Pa2RbSbS8 (space group Cm); r2SCAN+rVV10; distance to the next valence band 0.60 eV